DFT results

formula; system; method; remark; excess s-electron population in the atomic sphere over that of the same atom in the absence of the defect
amorphous multicomponent oxide with In, Ga and Zn cations in a mole ratio of 5:1:3; "In atom (with a share of the trapped electrons; neighbours O at 2.21, 2.21, 2.22, 2.22 and 2.27 Å; nearest metal In at 2.84 Å; 2.5 Å from the defect) at an O vacancy holding one H (charge -1; as H on metal; the missing O was bonded to 3 In and 1 Zn; nearest metals In at 1.9 Å, Zn at 2.3 Å, In at 2.3 Å, In at 2.5 Å and In at 3.7 Å)"; r²SCAN; "a learned potential made the glass; it may ionize in a larger cell; metals trap two of the electrons, and in HSE06 such forms are almost never as stable as charge +1"; 0.08
amorphous InGaZnO4; "In atom (with a share of the trapped electrons; neighbours O at 2.12, 2.16, 2.29 and 2.34 Å; nearest metal In at 2.75 Å; 3.36 Å from the defect) at interstitial H (charge -1; as a hydroxyl; nearest metals Zn at 2.4 Å, Ga at 2.4 Å, Zn at 2.5 Å, In at 2.7 Å and In at 2.8 Å)"; r²SCAN; "a learned potential made the glass; metals trap two of the electrons, and in HSE06 such forms are almost never as stable as charge +1"; 0.09
amorphous multicomponent oxide with In, Ga and Zn cations in a mole ratio of 5:1:6; "In atom (with a share of the trapped electrons; neighbours O at 2.07, 2.11, 2.16 and 2.29 Å; nearest metal Zn at 2.69 Å; 2.02 Å from the defect) at an O vacancy (charge 0; the missing O was bonded to 2 In and 2 Zn; nearest metals Zn at 1.7 Å, In at 1.8 Å, In at 2.0 Å, Zn at 2.4 Å and Zn at 3.1 Å)"; r²SCAN; a learned potential made the glass; 0.06
amorphous multicomponent oxide with In, Ga and Zn cations in a mole ratio of 1:3:2; "Ga atom (with a share of the trapped electrons; neighbours O at 1.80, 1.86 and 1.96 Å; nearest metal Ga at 2.47 Å; 1.45 Å from the defect) at an O vacancy (charge 0; the missing O was bonded to 3 Ga; nearest metals Ga at 1.4 Å, Ga at 1.7 Å, Ga at 2.1 Å, Ga at 3.5 Å and Ga at 3.5 Å)"; r²SCAN; a learned potential made the glass; 0.07
amorphous multicomponent oxide with In, Ga and Zn cations in a mole ratio of 2:1:1; "In atom (with a share of the trapped electrons; neighbours O at 2.08, 2.19, 2.29, 2.49 and 2.51 Å; nearest metal Ga at 2.62 Å; 2.97 Å from the defect) at interstitial H (charge -1; as a hydroxyl; nearest metals In at 2.8 Å, In at 2.8 Å, In at 2.9 Å, In at 3.0 Å and In at 3.1 Å)"; r²SCAN; "a learned potential made the glass; it may ionize in a larger cell; metals trap two of the electrons, and in HSE06 such forms are almost never as stable as charge +1; includes a lasting rearrangement of the glass"; 0.12
amorphous multicomponent oxide with In, Ga and Zn cations in a mole ratio of 1:3:6; "Ga atom (with a share of the trapped electrons; neighbours O at 1.84, 1.87 and 1.93 Å; nearest metal Ga at 2.37 Å; 5.21 Å from the defect) at an O vacancy holding one H (charge -1; as H on metal; the missing O was bonded to 1 Ga and 3 Zn; nearest metals Ga at 1.8 Å, Zn at 1.9 Å, Zn at 2.2 Å, Zn at 2.6 Å and Zn at 3.3 Å)"; r²SCAN; "a learned potential made the glass; metals trap two of the electrons, and in HSE06 such forms are almost never as stable as charge +1"; 0.07
amorphous indium-zinc oxide (1:3 In:Zn); "In atom (with a share of the trapped electrons; neighbours O at 2.12, 2.15 and 2.16 Å; nearest metal Zn at 3.12 Å; 3.01 Å from the defect) at interstitial H (charge -1; as a hydroxyl; nearest metals Zn at 2.6 Å, In at 2.7 Å, In at 2.8 Å, Zn at 2.9 Å and Zn at 2.9 Å)"; r²SCAN; "a learned potential made the glass; it may ionize in a larger cell; metals trap two of the electrons, and in HSE06 such forms are almost never as stable as charge +1"; 0.19
amorphous In-Ga-Zn oxide (In:Ga:Zn = 1:2:1); "Ga atom (with a share of the trapped electrons; neighbours O at 1.90, 1.90 and 1.91 Å; nearest metal In at 2.68 Å; 1.75 Å from the defect) at an O vacancy holding one H (charge -1; as H on metal; the missing O was bonded to 1 In and 2 Ga; nearest metals In at 1.6 Å, Ga at 1.7 Å, Ga at 2.0 Å, Zn at 3.4 Å and In at 3.8 Å)"; r²SCAN; "a learned potential made the glass; metals trap two of the electrons, and in HSE06 such forms are almost never as stable as charge +1"; 0.08